HSE06 gives intermetallic Y2CuAgSn (space group Amm2, #38) an electronic density of states near the Fermi level (within about 0.2 eV) of 0.550 states/eV per atom.